As3 H4 Mn1 N1 S6 in No. 146 / HSE / electronic dielectric constant: 5.55 / refractive index n: 2.36 / optical anisotropy Δn: 0.233 / sub-gap reflectivity R: 0.163 / electronic polarizability αe: 39.6 Å³ per formula unit
Ca2 Mn1 O6 W1 in No. 146 / r²SCAN+U / frequency of the highest phonon mode: 807 1/cm / highest zone-centre LO frequency: 807 1/cm / average phonon frequency: 334 1/cm / equivalent Debye temperature for the first phonon frequency moment: 641 K / largest phonon band gap: 72 1/cm / zero-point energy: 62.2 meV atom⁻¹
Ca1 H1 I1 in No. 129 / r²SCAN+rVV10 / frequency of the highest phonon mode: 1062 1/cm / highest zone-centre LO frequency: 1062 1/cm / average phonon frequency: 382 1/cm / equivalent Debye temperature for the first phonon frequency moment: 734 K / largest phonon band gap: 553 1/cm / zero-point energy: 71.1 meV atom⁻¹
Ba3 Bi2 O16 P4 in No. 15 / r²SCAN / vibrational free energy at 50 K: 78 meV atom⁻¹ / vibrational free energy at 100 K: 76 meV atom⁻¹ / vibrational free energy at 200 K: 63 meV atom⁻¹ / vibrational free energy at 298 K: 44 meV atom⁻¹ / vibrational free energy at 600 K: -49 meV atom⁻¹ / vibrational free energy at 1000 K: -226 meV atom⁻¹
Bi3 Sb1 Se6 in No. 11 / r²SCAN+SOC (remark: The undoped crystal's own electrons and holes change the coefficient by 10 μV/K or more up to 10¹⁸ per cm³ at 600 K and up to 10¹⁹ at 900 K, and the second set's often at heavier doping and lower temperature too. Those values, of which some even have their sign reversed, hang on the gap, and on giving electrons and holes the same relaxation time. r2SCAN usually makes a gap too narrow. HSE06 gives these bands a gap of 0.86 eV) / undoped Seebeck coefficient along the best-conducting direction at 600 K: -399 μV/K / undoped Seebeck coefficient along the best-conducting direction at 900 K: -271 μV/K / 600 K undoped thermopower along the axis of second-highest σ: -276 μV/K / 900 K undoped thermopower along the axis of second-highest σ: -184 μV/K / undoped Seebeck coefficient along the third-best conducting direction at 600 K: -187 μV/K / undoped Seebeck coefficient along the third-best conducting direction at 900 K: -138 μV/K
Mn1 O3 Zr1 in No. 161, for T = 300 K / r²SCAN+U / cutoff frequency for 50% of the phonon heat transport: 68 1/cm / cutoff frequency for 90% of the phonon heat transport: 191 1/cm
As1 B1 Ca3 O3 in No. 194, for T = 300 K / r²SCAN / cutoff frequency for 50% of the phonon heat transport: 72 1/cm / cutoff frequency for 90% of the phonon heat transport: 195 1/cm
As3 Mg2 P1 Si2 in No. 5 / HSE06+SOC / S (undoped, τ ∝ 1/DOS, 900 K): -798 μV/K
B3 AlAs, negative charge carriers (e⁻) / r²SCAN+SOC / highest power factor normalised by the relaxation time at room temperature: 8.4 ×10¹⁰ W/(m K² s) / highest power factor normalised by the relaxation time at 600 K: 23 ×10¹⁰ W/(m K² s) / highest power factor normalised by the relaxation time at 900 K: 47 ×10¹⁰ W/(m K² s)
Li1 Mg1 O4 V1 in No. 63, hole transport / HSE06+SOC / Seebeck coefficient at 600 K and a carrier concentration of 1e+18 cm⁻³: 725 μV/K / Seebeck coefficient at 600 K and a carrier concentration of 1e+19 cm⁻³: 527 μV/K / Seebeck coefficient at 600 K and a carrier concentration of 1e+20 cm⁻³: 333 μV/K / Seebeck coefficient at 600 K and a carrier concentration of 1e+21 cm⁻³: 166 μV/K
S1 Sr4 Te3 in No. 13 / r²SCAN and r²SCAN+rVV10 / highest polar longitudinal optical phonon frequency: 214 1/cm
Ge1 Ni2 Si1 in No. 11, for T = 600 K / r²SCAN (remark: metallic, and in good metals electrons carry most of the heat; by r2SCAN, their part is 70 W/(m K) at 300 K; the lattice part leaves out scattering by electrons, so may be too high) / a-axis lattice thermal conductivity: 4.0 W m-1 K-1 / lattice thermal conductivity κl in the b direction: 3.5 W m-1 K-1 / lattice thermal conductivity along [001]: 3.4 W m-1 K-1
B3 Ba3 O9 Y1 in No. 148, hole transport / HSE06+SOC (remark: The holes are so heavy that they may hop rather than move in bands, which the calculation assumes) / highest power factor normalised by the relaxation time at room temperature: 11 ×10¹⁰ W/(m K² s) / highest power factor normalised by the relaxation time at 600 K: 11 ×10¹⁰ W/(m K² s) / highest power factor normalised by the relaxation time at 900 K: 10 ×10¹⁰ W/(m K² s)
Hf1 P4 S12 in No. 88 / r²SCAN / hafnium phonon band centre: 111 1/cm / phosphorus phonon band centre: 399 1/cm / sulfur phonon band centre: 247 1/cm
Ag6SiO4(SeO4) in I41/amd / r²SCAN+SOC (remark: The undoped crystal's own electrons and holes change the coefficient by 10 μV/K or more up to 10²⁰ per cm³ at 300 K, up to 10²⁰ at 600 K and up to 10²¹ at 900 K, and the second set's often at heavier doping and lower temperature too. Those values, of which some even have their sign reversed, hang on the gap, and on giving electrons and holes the same relaxation time. r2SCAN can close a real gap. HSE06 gives these bands a gap of 0.81 eV) / intrinsic carrier density at room temperature: 1.6e+19 cm⁻³ / intrinsic carrier density at 600 K: 4.8e+19 cm⁻³ / intrinsic carrier density at 900 K: 1e+20 cm⁻³
C2 Co1 Sc1 in No. 129 / r²SCAN / a-axis resistivity at room temperature: 14 uOhm cm / ρc(300 K): 8.4 uOhm cm
N2 Sr1 Zn2 in No. 164 / r²SCAN / rms atomic displacement of strontium per Cartesian direction at 0 K: 0.038 Å / rms atomic displacement of zinc per Cartesian direction at 0 K: 0.042 Å / rms atomic displacement of nitrogen per Cartesian direction at 0 K: 0.056 Å
Bi10O12(SeO4)3 in C2 / r²SCAN / formation energy from the elements: -1.2 eV per atom
uklonskovite (NaMg(SO4)F·2H2O), hole transport / HSE06+SOC (remark: The holes are so heavy that they may hop rather than move in bands, which the calculation assumes) / Seebeck coefficient at room temperature and a carrier concentration of 1e+18 cm⁻³: 746 μV/K / Seebeck coefficient at room temperature and a carrier concentration of 1e+19 cm⁻³: 547 μV/K / Seebeck coefficient at room temperature and a carrier concentration of 1e+20 cm⁻³: 350 μV/K / Seebeck coefficient at room temperature and a carrier concentration of 1e+21 cm⁻³: 158 μV/K
Bi1 O1 S1 in No. 139 / HSE06+SOC / intrinsic electrical conductivity divided by the relaxation time at 600 K: 0.0021 ×10¹⁸ per Ω m s / intrinsic electrical conductivity divided by the relaxation time at 900 K: 0.066 ×10¹⁸ per Ω m s
B2 Ba1 O5 Zn1 in No. 5 / r²SCAN (remark: signs depend on the cell's orientation) / r52 (ionic): 1.24 pm/V / r41 (ionic): 1.19 pm/V / r63 (ionic): 0.81 pm/V / r12 (ionic): -0.45 pm/V / r22 (ionic): 0.51 pm/V / r61 (ionic): -0.31 pm/V
ZnGeN2 in I-42d, at 600 K / r²SCAN / 100 × F_cubic/F_harmonic at classical thermal displacements: 20 / percentage contribution of four-phonon processes to the scattering of heat-carrying phonons: 8 / percentage of κ_lat carried by phonon coherences: 2
B2 Mg1 O6 Pt1 in No. 148, negative charge carriers (e⁻) / r²SCAN+SOC / Seebeck coefficient at room temperature and a carrier concentration of 1e+18 cm⁻³: -785 μV/K / Seebeck coefficient at room temperature and a carrier concentration of 1e+19 cm⁻³: -587 μV/K / Seebeck coefficient at room temperature and a carrier concentration of 1e+20 cm⁻³: -389 μV/K / Seebeck coefficient at room temperature and a carrier concentration of 1e+21 cm⁻³: -195 μV/K
KCu2TaSe4 in Ama2 / r²SCAN+rVV10 and r²SCAN (remark: signs depend on the cell's orientation) / e15: 0.34 C/m² / e24: 0.06 C/m² / e31: 0.05 C/m² / e32: 0.01 C/m² / e33: 0.12 C/m²